* hydroxylated (101) face of α-cristobalite SiO₂ with 4.9 OH nm⁻² present as single silanols, band of the O-H stretch of hydrogen-bonded OH bonded to Hf and Si (one mode per cell) at the reacting site before the step O-HfCl3* + NH3 → O-HfCl2(NH2)* + HCl (earlier: HfCl4 binds at O-H and loses Cl as HCl), 1.6 nm² cell: PBEsol average length of the stretching bonds 0.998 angstrom
* hydrogen abstraction from N₂H₄* by acac*, yielding NH₂NH* and Hacac*, on Rh(111), Hacac: acetylacetone (enol), acac: acetylacetonate: RPBE//rev-vdW-DF2 (remark: a lower minimum lies just before the saddle) ΔE‡ from the separately adsorbed reactants 0.37 eV